{"formula": "isolated Mo adatom on Ta(110) with 25% Mg in the top layer", "xc": "r2SCAN+rVV10", "remark": "the adatom is metastable, as it's lower once it enters or rearranges the surface; the added element's arrangement is assumed", "distance to the nearest Ta atom (at its lowest site) [Å]": 2.50, "height above the clean surface's outermost atom (at its lowest site) [Å]": 1.14, "Bader charge (at its lowest site) [e]": -0.78, "magnitude of its Hirshfeld spin moment (at its lowest site) [μB]": 0.00}